{"formula": "Ti₇C₃N₄", "sg": "No. 166", "xc": "TM", "mean density of states in a window of roughly ±0.4 eV centred on E_F [states/eV per atom]": 0.326}
{"formula": "Au5In", "sg": "R32", "xc": "LDA", "remark": "doubtful", "mean density of states in a window of roughly ±0.4 eV centred on E_F [states/eV per atom]": 0.333}
{"formula": "palladium selenite", "case": "phosphorus incorporated on the oxygen sublattice (3-fold site) in a sheet, on 1 of 18 sublattice sites", "xc": "MS1", "remark": "doubtful", "electron affinity χ [eV]": 4.1}
{"formula": "Ni6CuGe", "sg": "P-6m2", "case": "neutral Ni vacancy (site 2 of 2), 24-atom cell", "xc": "PBEsol", "mean density of states in a window of roughly ±0.4 eV centred on E_F [states/eV per atom]": 1.298, "spin polarization near the Fermi level [%]": -23.91, "maximum spin magnetic moment on a single atom [μB]": 0.293}